At the r²SCAN+rVV10 level, an S atom (bonded to 3 Ta of the surface) of reacted EtSH (split into C2H5 (on Ta), S (on Ta) and H (on Ta)) on bare θ-TaN(0001), ending in Ta (θ = 1.12 nm⁻²) (remark: the surface is metastable, as it has a lower form; other products may be lower) shows a shortest S–Ta bond length to the surface of 2.37 Å, a distance from S to the farthest surface Ta atom bonded to it of 2.61 Å and a vertical distance above the highest heavy atom of the adsorbate-free surface of 1.8 Å.